At the optB88-vdW level, ordered Hf₀.₅Zr₀.₅O₂ in Pc (ε_biax = +1% in the (001) plane, all other strains zero) shows a theoretical minimum direct energy gap of 4.155 eV.

At the DFT-r2SCAN level, CuAuIn₄ in P4/mmm (remark: doubtful) shows a mixing energy relative to AuIn₂ and CuIn₂ in the Fm3̄m structure of -3.520 meV per atom.

At the DFT-HSE06 level, zinc cyanamide in R3̄m (-0.8% biaxial strain parallel to (112̄0)) shows a theoretical minimum direct energy gap of 4.760 eV.

According to optPBE-vdW, Ta₂Nb₃W in Cm has a heat of formation of 0.0 eV/atom.